Calculated properties

[PBEsol ΔSCF on r²SCAN+rVV10 geometries] hydroxyl-covered monoclinic ZrO2(-111) with a bridging OH density of 4.5 × 10¹⁴ cm⁻², surface Zr atom (bonded to 6 O, and to O of the adsorbate; 1.3 Å below the adsorbate-free surface's top heavy atom) beside the adsorbed product of the step O-Zr(NMe2)3* + H2O → O-Zr(NMe2)2(OH)* + HNMe2 (earlier: Zr(NMe2)4 binds at O-H and loses NMe2 as HNMe2), adsorbed at a surface density of 0.75 × 10¹⁴ per cm² (remark: its lab check passed, but had no case like this; the product may have lower forms; less sure for a transition metal in a compound): zirconium 3d5/2 core-electron binding energy shift (ΔCEBE) from the same level in the substrate = 0.26 eV
[HSE06 ΔSCF on r²SCAN+rVV10 geometries] hydroxyl-terminated α-Al2O3(0001) at a bridging OH coverage of 15.3 nm⁻², Zr atom (bonded to 4 F, and to 3 O of the surface) of intact adsorbed ZrF4, adsorbed at a surface density of 0.73 × 10¹⁴ per cm² (remark: not checked against measurements; less sure for a transition metal in a compound): Zr 3d5/2 binding energy shift relative to Zr bonded to 4 F in gas-phase ZrF4 = -4.22 eV
[RPBE ΔSCF on r²SCAN+rVV10 geometries] clean (100)-oriented ZrN surface, surface Zr atom (bonded to 6 N; 2.3 Å below the surface's top heavy atom; one of 13 alike) (remark: its lab check passed, but had no case like this): zirconium 3d5/2 core-electron binding energy shift (ΔCEBE) from the same level in the substrate = -0.15 eV
[r²SCAN ΔSCF on r²SCAN+rVV10 geometries] α-cristobalite SiO2(101) with 4.9 single silanols per nm², Zr atom (in C6H18N3Zr; bonded to 3 N, and to 2 O of the surface) of the adsorbed product of the step O-H* + Zr(NMe2)4 → O-Zr(NMe2)3* + HNMe2, coverage 0.61 per nm² (remark: not checked against measurements; the product may have lower forms; less sure for a transition metal in a compound): core-level Zr 3d5/2 binding-energy shift (relative to Zr bonded to 4 N in gaseous Zr(NMe2)4) = 0.94 eV, initial-state part of the Zr 3d5/2 shift (relative to Zr bonded to 4 N in gaseous Zr(NMe2)4) = 1.34 eV, final-state (screening) part of the Zr 3d5/2 shift (relative to Zr bonded to 4 N in gaseous Zr(NMe2)4) = -0.40 eV
[PBEsol ΔSCF on r²SCAN+rVV10 geometries] clean (110)-oriented RuAl surface, Zr atom (bonded to 3 N and 5 C) of intact adsorbed ZrCp(NMe2)3, adsorbed at a surface density of 1.00 × 10¹⁴ per cm² (remark: not checked against measurements; less sure for a transition metal in a compound): core-level Zr 3d5/2 binding-energy shift (relative to Zr bonded to 3 N and 5 C in gaseous ZrCp(NMe2)3, after adding the adsorbate-free surface's work function) = -0.24 eV
[PBEsol ΔSCF on r²SCAN+rVV10 geometries] Cl–Si(100)(2×1) with one Si–Cl bond per dimer atom, Zr atom (in C8H24N4Zr; bonded to 4 N, and to Cl of the surface) of reacted Zr(NMe2)4 (split into C6H18ClN3Zr (with Cl from the slab, with no bond to the surface) and C2H6N (on Si)), adsorbed at a surface density of 0.85 × 10¹⁴ per cm² (remark: not checked against measurements; other products may be lower; less sure for a transition metal in a compound): core-level Zr 3d5/2 binding-energy shift (relative to Zr bonded to 4 N in gaseous Zr(NMe2)4) = 0.49 eV